DFT results

Compound & Symmetry & Case & Functional & Remark & Result \\
\hline
Ba4PbSn3O12 & #229 & - & DFT-HSE06 & - & theoretical gap between filled and empty levels 1.587 eV \\
ordered Zr0.25Ti0.75Se2 & - & 2D sheet & HISS & - & theoretical gap between filled and empty levels 0.741 eV \\
Pb7S3Se4 & C2/m & neutral S-on-Se antisite (site 2 of 2), 42-atom cell & DFT-PBEsol & - & theoretical gap between filled and empty levels 0.189 eV \\
VB2F8 & C2/m & O substituting for F (site 3 of 3), 6.25% O & HSE06+D3(BJ) & - & theoretical gap between filled and empty levels 2.595 eV; net spin moment of the cell 5 μB; largest spin moment on one atom 2.735 μB \\
beta-GaS & - & carbon substitutional on gallium (CGa), 25% C-doped & r²SCAN+D3(BJ) & - & theoretical gap between filled and empty levels 0.000 eV \\
Ge4Si3 & I-4m2 & neutral Ge vacancy (site 5 of 5), 70-atom cell & DFT-HSE06 & - & theoretical gap between filled and empty levels 0.109 eV \\
MgZn6Se5Te2 & #160 & gold substitutional on zinc (AuZn) (site 2 of 6), 1-in-18 replacement & MS-B86bl & doubtful: the moment doesn't fit the electron count, so bands are partly filled on this k-mesh & theoretical gap between filled and empty levels 0.000 eV \\
TaAs2 & C2/m & neutral P interstitial, 36-atom cell & BEEF-vdW & - & theoretical gap between filled and empty levels 0.000 eV \\
ordered Hg0.625Zn0.375Te & #1 & - & SOGGA & doubtful: the k-points may have missed a band edge, or a crossing of bands & theoretical gap between filled and empty levels 0.051 eV \\
SrNi2F6 & #162 & iron substitutional on nickel (FeNi), 1-in-6 replacement & HSE12s & - & theoretical gap between filled and empty levels 4.377 eV; net spin moment of the cell 14 μB; largest spin moment on one atom 3.660 μB \\
MgHg2STe2 & #8 & chlorine substitutional on tellurium (ClTe) (next to 3 Hg and 1 Mg), 1-in-12 replacement & DFT (LDA) & - & theoretical gap between filled and empty levels 0.000 eV \\
LuSBr & #59 & phosphorus substitutional on sulfur (PS), 1-in-8 replacement & DD-r²SCANH & - & theoretical gap between filled and empty levels 2.176 eV; net spin moment of the cell 1 μB; largest spin moment on one atom 0.567 μB \\
La2GeI2 & #166 & tellurium substitutional on iodine (TeI), 25% Te-doped & optB88-vdW & - & theoretical gap between filled and empty levels 0.000 eV \\
Sc3CrS6 & #148 & bromine substitutional on sulfur (BrS), 16.7% Br-doped & HSEsol & - & theoretical gap between filled and empty levels 1.706 eV; net spin moment of the cell 4 μB; largest spin moment on one atom 3.644 μB \\
Ga8P3As2Sb3 & P3m1 & Ge substituting for Ga (next to 1 P and 3 Sb), 1 in 24 & DFT-r2SCAN & - & theoretical gap between filled and empty levels 0.000 eV \\
BaSr2O & #227 & potassium substitutional on strontium (KSr), 1-in-16 replacement & DFT-r2SCAN & doubtful: the moment doesn't fit the electron count, so bands are partly filled on this k-mesh & theoretical gap between filled and empty levels 0.000 eV \\
HfPdSi & #62 & zirconium substitutional on hafnium (ZrHf), 1-in-16 replacement & DFT-HSE06 & - & theoretical gap between filled and empty levels 0.000 eV \\
AgFeZr2F11 & C2/m & Hf substituting for Zr, 1 in 4 & DFT-HSE06 & - & theoretical gap between filled and empty levels 3.803 eV; net spin moment of the cell 8 μB; largest spin moment on one atom 3.611 μB \\
In3AlAs2Sb2 & #160 & tin substitutional on indium (SnIn) (next to 1 As and 3 Sb), 1-in-12 replacement & DFT-PBEsol & - & theoretical gap between filled and empty levels 0.000 eV \\
Cu2ZnSnS4 & #121 & - & vdW-DF2 & - & theoretical gap between filled and empty levels 0.030 eV \\
Sc3Ga3Al2N8 & #35 & zinc substitutional on aluminum (ZnAl) (site 2 of 2), 1-in-4 replacement & DFT-HSE06 & - & theoretical gap between filled and empty levels 0.000 eV \\
K2NiF4-type Ba2SnO4 & - & Re substituting for Sn, 1 in 5 & DFT-HSE06 & - & theoretical gap between filled and empty levels 2.496 eV; net spin moment of the cell 3 μB \\
Ga2AlSb3 & #186 & neutral missing gallium atom (VGa) (site 2 of 2), simulation box of 36 atoms & DFT-PBEsol & - & theoretical gap between filled and empty levels 0.000 eV \\
RbAuS2O8 & #2 & neutral missing oxygen atom (VO) (site 2 of 4), simulation box of 36 atoms & EV93 & - & theoretical gap between filled and empty levels 1.998 eV \\
ScRh3C & #221 & titanium substitutional on scandium (TiSc), 1-in-8 replacement & rev-vdW-DF2 & - & theoretical gap between filled and empty levels 0.000 eV \\
α-KTe & - & strontium substitutional on potassium (SrK) (site 1 of 2), 1-in-18 replacement & DFT-r2SCAN & - & theoretical gap between filled and empty levels 0.000 eV \\
CsFeS2O8 & #147 & - & DFT-HSE06 & not the ground state & theoretical gap between filled and empty levels 3.706 eV; largest spin moment on one atom 4.250 μB \\
Ba2LaRuO6 & #148 & tungsten substitutional on barium (WBa), 1-in-8 replacement & HLE16 & not the ground state & theoretical gap between filled and empty levels 0.187 eV \\
HfNb3O6 & #148 & bromine substitutional on oxygen (BrO) (3-fold site), 1-in-24 replacement & DFT-PBEsol & - & theoretical gap between filled and empty levels 0.000 eV \\
Ga5AlNP5 & #6 & neutral missing gallium atom (VGa) (site 5 of 5), simulation box of 24 atoms & DFT-HSE06 & doubtful: the moment doesn't fit the electron count, so bands are partly filled on this k-mesh & theoretical gap between filled and empty levels 0.000 eV; net spin moment of the cell 1.5 μB; largest spin moment on one atom 0.323 μB \\
Mg2Cd2Se3Te & #5 & antimony substitutional on selenium (SbSe) (site 2 of 2), 1-in-12 replacement & DFT (LDA) & - & theoretical gap between filled and empty levels 0.000 eV \\
Cu2TlInS4 & I-4 & Sn substituting for Tl, 1 in 4 & MS-B86bl & - & theoretical gap between filled and empty levels 0.000 eV \\